Computed values

With PBE, we obtain for FeNiP [Pm, no. 6] (-2% biaxial strain in the (010) plane) an a of 5.684 angstrom, a unit-cell parameter b of 3.463 angstrom, a c-axis length of 5.714 angstrom, a volumetric mass density of 7.423 g/cm^3, a nearest-neighbor distance averaged over all atoms of 2.201 angstrom and a shortest Fe nearest-neighbour distance of 2.125 angstrom.